Calculated properties

Within DFT (LDA), TaCr (Pm-3m, No. 221) is found to have a formation energy of -0.02 eV/atom.
Within DFT-r2SCAN, Na2PtP2 (Cmcm, No. 63) is found to have a formation energy of -0.56 eV/atom.
TaTi2Al4 (I4/mmm, No. 139) was studied in DFT-PBEsol, where its formation energy equals -0.27 eV/atom.
CaAgP (P63/mmc, No. 194) was studied in DFT-PBEsol, where its formation energy equals -0.77 eV/atom.
Li2CdSiSeTe3 (Cm, No. 8) was studied in DFT-r2SCAN, where its formation energy equals -0.71 eV/atom.
VAl (Cm, No. 8) was studied in DFT-PBEsol, where its formation energy equals -0.18 eV/atom.
Mg2Cu3Ge (R-3m, No. 166) was studied in r2SCAN+SOC, where its formation energy equals -0.18 eV/atom.
Ir4GeSi (P4/mmm, No. 123) was studied in r2SCAN+rVV10, where its formation energy equals -0.26 eV/atom.